First-principles data

Crystal, System, Theory, Result
C₂H₄ adsorbate on the RhAl(110) slab with mixed Al–Rh termination and a pre-existing adlayer of 5.9 AlCl units per nm², supercell area of 1.01 nm², rev-vdW-DF2, "shortest C-Rh distance (adsorbate C, surface Rh) 2.22 Å; C–H bond distance in the adsorbate 1.09 Å; C-C bond length of the adsorbed species 1.41 Å"
HCHO adsorbed on Rh(111) precovered with 1.9 (EtCp) per nm², 1.57 nm² cell, rev-vdW-DF2, "shortest C-Rh distance (adsorbate C, surface Rh) 2.11 Å; shortest O-Rh distance (adsorbate O, surface Rh) 2.03 Å; d_max(C-H) within the adsorbate 1.12 Å; C–O bond distance in the adsorbate 1.36 Å"